Calculated properties

Q: What does PBEsol give for the (100) surface plane of HfNb3Ti2C6 in No. 12 (13.3 Å film)?
A: The DOS within ~0.2 eV of E_F is 0.362 states/eV per atom.